Computed values

monoclinic ordered WS1.5Se0.5 in Cm, uniaxially strained by -0.5% along [010] / PBE+D3(BJ) / longest distance from Se to its first shell of neighbours 2.539 Å / mean transverse strain 0.103 %
Pd2TeSe3 in P21, -0.5% uniaxial strain along [001] / PBEsol / longest distance from Se to its first shell of neighbours 2.661 Å / mean transverse strain 0.182 %
monoclinic ordered Sn0.125Ge0.875Se0.625Te0.375 in Pm, (001) in-plane biaxial strain of +1.5% / rev-vdW-DF2 / longest distance from Se to its first shell of neighbours 2.774 Å / strain normal to the (001) plane -0.647 %
orthorhombic Ti2TaMoSe8 in Pmm2, (010) in-plane biaxial strain of -2.4% / rev-vdW-DF2 / longest distance from Se to its first shell of neighbours 2.584 Å / strain normal to the (010) plane 1.486 %
monoclinic ordered SnS0.5Te0.25Se0.25 in Pm, P = 3 GPa / PBEsol / longest distance from Se to its first shell of neighbours 2.769 Å / change in volume -6.963 %
orthorhombic Na3AlCSe in Ima2, (001) in-plane biaxial strain of +2% / PBEsol / longest distance from Se to its first shell of neighbours 3.264 Å / strain normal to the (001) plane -1.639 %
monoclinic ordered MoReS2.5Se1.5 in Cm, (100) in-plane biaxial strain of +3.6% / PBE+D3(BJ) / longest distance from Se to its first shell of neighbours 2.555 Å / strain normal to the (100) plane -2.128 %
monoclinic PbMg5S3Se3 in Cm, P = 8 GPa / r²SCAN / longest distance from Se to its first shell of neighbours 2.710 Å / change in volume -16.77 %
monoclinic ordered InTe0.5Se0.25S0.25 in Cm, (100) in-plane biaxial strain of -1.5% / PBE / longest distance from Se to its first shell of neighbours 2.656 Å / strain normal to the (100) plane 1.510 %
orthorhombic ordered Sb2Se1.5S1.5 in Pmn21, (010) in-plane biaxial strain of -2.4% / PBE+D3(BJ) / longest distance from Se to its first shell of neighbours 3.004 Å / strain normal to the (010) plane 2.826 %
Cd2SSe in Pmn21 / LDA / longest distance from Se to its first shell of neighbours 2.597 Å
monoclinic ordered P2Se0.5S2.5 in Cm, P = 0.5 GPa / PBE+D3(BJ) / longest distance from Se to its first shell of neighbours 2.466 Å / change in volume -2.041 %
monoclinic In4AlGaSe3S3 in Cm, (001) in-plane biaxial strain of -1% / PBE+D3(BJ) / longest distance from Se to its first shell of neighbours 2.696 Å / strain normal to the (001) plane 2.212 %
orthorhombic tetraindium triselenide in Pnnm, (001) in-plane biaxial strain of +3.6% / PBEsol / longest distance from Se to its first shell of neighbours 3.137 Å / strain normal to the (001) plane -2.604 %
RbAuSe in Cmcm, +1.6% biaxial strain in the (100) plane / PBEsol / longest distance from Se to its first shell of neighbours 2.425 Å / strain normal to the (100) plane -0.101 %
monoclinic ordered HfSe1.75Te0.25 in Pm, (001) in-plane biaxial strain of +1% / PBE+D3(BJ) / longest distance from Se to its first shell of neighbours 2.681 Å / strain normal to the (001) plane -0.411 %
monoclinic ordered MoS0.25Se0.75Te in Pm, uniaxially strained by -1.6% along [010] / r2SCAN+rVV10 / longest distance from Se to its first shell of neighbours 2.568 Å / mean transverse strain 0.324 %
orthorhombic HgGeSe2 in Pmn21, (001) in-plane biaxial strain of -1.2% / PBEsol / longest distance from Se to its first shell of neighbours 3.108 Å / strain normal to the (001) plane 0.575 %
orthorhombic ordered Cd0.5Zn0.5S0.5Se0.5 in Pmm2, P = 0.5 GPa / PBEsol / longest distance from Se to its first shell of neighbours 2.604 Å / change in volume -0.771 %
monoclinic PbCd6HgSe8 in Pm, (001) in-plane biaxial strain of +1.5% / PBEsol / longest distance from Se to its first shell of neighbours 2.906 Å / strain normal to the (001) plane -1.594 %
Mg3Zn5S4Se4 in Pm, +0.75% uniaxial strain along [010] / PBEsol / longest distance from Se to its first shell of neighbours 2.555 Å / mean transverse strain -0.237 %
monoclinic ordered Sn0.5Ge0.5S0.25Se0.5Te0.25 in Pm, P = 1.5 GPa / rev-vdW-DF2 / longest distance from Se to its first shell of neighbours 2.806 Å / change in volume -4.466 %
monoclinic In3Sb3SeTe8 in Cm, (001) in-plane biaxial strain of +1.6% / PBE+D3(BJ) / longest distance from Se to its first shell of neighbours 2.776 Å / strain normal to the (001) plane -2.184 %
monoclinic ordered BiScSe1.5Te1.5 in Cm, P = 3 GPa / PBE+D3(BJ) / longest distance from Se to its first shell of neighbours 3.416 Å / change in volume -11.68 %